DFT results

LiRuIn$_2$(110) (Fm$\bar{3}$m), 6.8 Å thick film / PBEsol / work function: 4.35 eV
TiVSi$_4$(110) (F222), 8.1 Å thick film / PBEsol / work function: 4.20 eV
TiSnS$_2$Se$_2$ (P2/m), atomically thin sheet, 2L / RPBE / work function: 5.86 eV
TiS (titanium monosulphide), (11$\bar{2}$0) thin film, around 8 angstroms thick, outermost sulfur swapped out for selenium / PBE / work function: 3.77 eV
NaBi(101) (P4/mmm), 8.5 Å thick film / PBE / work function: 3.57 eV
GeSiCSn(11$\bar{2}$0) (P3m1), 5.6 Å thick film / PBEsol / work function: 4.97 eV
CoNiSi$_2$(110) (Pmm2), 8.6 Å thick film / PBEsol / work function: 4.98 eV
L11 PtCu(10$\bar{1}$0), 4.7 Å thick film / PBE / work function: 5.23 eV
AuAg(11$\bar{2}$0) (R$\bar{3}$m), 7.3 Å thick film / PBEsol / work function: 4.67 eV
NiAsP (Pca21), (010) surface, 16.7 Å film / PBEsol / work function: 4.74 eV
B2 ruthenium monoaluminide(110), 8.5 Å thick film / PBE / work function: 4.68 eV
AgInSSe (R3m), (11-20) surface, 5.8 Å film / PBEsol / work function: 4.82 eV
GeBi$_2$S$_2$Te$_2$ (R3m), atomically thin sheet, 2L / rev-vdW-DF2 (remark: doubtful) / work function: 5.52 eV
rhombohedral elemental bismuth(0001) (R$\bar{3}$m), 15.5 Å thick film / PBE / work function: 4.07 eV; vs observed: Bi (A7, R-3m): work function = 4.36 eV (photoelectric)
IrPd (R-3m), (11-20) surface, 6.8 Å film / PBE / work function: 4.70 eV
Nb$_2$Se$_3$(010) (P2$_1$/m), 6.9 Å thick film / LDA / work function: 5.14 eV
CoPd (C2/m), (100) surface, 17.4 Å film / r2SCAN / work function: 4.81 eV
TiSi (Cmmm), (010) surface, 6.2 Å film / PBEsol / work function: 3.67 eV
LuOs$_2$Si$_2$(100) (I4/mmm), 6.2 Å thick film / PBE / work function: 4.21 eV
ZrTe$_2$ (zirconium(IV) telluride) (P$\bar{3}$m1), atomically thin sheet, 2L / LDA / work function: 5.09 eV
CoAl$_3$(110) (P4/mmm), 7.8 Å thick film / PBEsol / work function: 4.51 eV
NbAs$_2$ (niobium diarsenide) (I4/mmm), (110) slab, 7.2 Å thick film / r2SCAN / work function: 4.47 eV
ordered Ta$_{0.5}$Nb$_{0.5}$Se$_4$(100) (P422), 5.9 Å thick film / r2SCAN / work function: 4.45 eV
Ru$_2$PtNi(11$\bar{2}$0) (P3m1), 5.4 Å thick film / PBEsol / work function: 4.77 eV